At the MS1 level, HfMoS₂TeSe (Imm2) (remark: doubtful: it includes the strain energy of another functional's geometry) shows an E_mix (ref. Hf₂S₂TeSe and Mo₂S₂TeSe, both Imm2) of 106.4 meV/atom.